Calculated properties

DFT-PBEsol gives stannite-type Cu₂CdSnSe₄ a ΔEf of -0.34 eV atom⁻¹. DFT-r2SCAN predicts that sulvanite Cu₃NbS₄ has a ΔEf of -0.71 eV atom⁻¹. DFT-r2SCAN predicts that TaVC in P2₁/m, no. 11 has a ΔEf of -0.57 eV atom⁻¹. optB86b-vdW gives stannite Cu₂CdSiTe₄ in I4̄2m, no. 121 a ΔEf of -0.12 eV atom⁻¹. rev-vdW-DF2 predicts that Nb₂PdTe₆ in C2/m, no. 12 has a ΔEf of -0.40 eV atom⁻¹. DFT-r2SCAN predicts that AlB2-type LuB2 in P6/mmm has a ΔEf of -0.77 eV atom⁻¹. DFT-r2SCAN gives Mo₂PtAs in C2/m, no. 12 a ΔEf of -0.08 eV atom⁻¹. DFT-r2SCAN gives Mg₃NiO₄ in Pm3̄m, no. 221 a ΔEf of -2.54 eV atom⁻¹. DFT-HSE06 gives zinc-blende BeTe a ΔEf of -0.50 eV atom⁻¹. DFT-HSE06 predicts that NbAsO₄ in Pnna, no. 52 has a ΔEf of -2.04 eV atom⁻¹. DFT-r2SCAN predicts that In₈Ir(PF₆)₇F₆ in P1̄, no. 2 (spin polarisation off) has a ΔEf of -2.52 eV atom⁻¹. DFT-r2SCAN gives Sc₃GeN₂ in P6₃/mmc, no. 194 a ΔEf of -1.71 eV atom⁻¹. DFT-HSE06 gives SrLu₂O₄ in Pnma, no. 62 a ΔEf of -3.43 eV atom⁻¹. DFT-r2SCAN gives Cs2GeTe3O12 in R-3m a ΔEf of -1.43 eV atom⁻¹. DFT-r2SCAN gives Y₁₅WAu₁₆ in Fm3̄m, no. 225 (spin polarisation off) a ΔEf of -0.77 eV atom⁻¹. r²SCAN+rVV10 predicts that cubic CaTa₂O₆ has a ΔEf of -3.24 eV atom⁻¹. DFT-PBEsol gives Sc₄IrIn₃ in P4/mmm, no. 123 a ΔEf of -0.63 eV atom⁻¹. DFT-r2SCAN gives AgMg₂AlS₄ in Pmn2₁, no. 31 a ΔEf of -1.29 eV atom⁻¹. DFT-PBEsol predicts that Gd₆Zn₂₃ in Fm3̄m, no. 225 has a ΔEf of -0.32 eV atom⁻¹. DFT-r2SCAN predicts that NiZr₁₂Sn₃O₃₂ in I4̄2m, no. 121 (spin polarisation off) has a ΔEf of -3.11 eV atom⁻¹. r²SCAN+rVV10 gives In₅Te₃ in Cmcm, no. 63 a ΔEf of -0.21 eV atom⁻¹. DFT-r2SCAN predicts that NaZr4Te2Se6 in C2/m has a ΔEf of -1.46 eV atom⁻¹. DFT-r2SCAN predicts that YNiGa in Pnma has a ΔEf of -0.66 eV atom⁻¹. r²SCANh gives Ag8BiGa7Se8S8 in P1 a ΔEf of -0.56 eV atom⁻¹.